We ran DFT (PBEsol) on SnLaSiSb [Pmmm] (remark: doubtful: the cell and its end members may not have kept one structure) and found that its LaSn2Sb–LaSi2Sb mixing energy (P4/mmm endmembers as reference) is 23.98 meV/atom.
We ran HSE06 hybrid DFT on Ni4LaSr [F-43m] and found that its computed band-gap energy is 0.00 eV.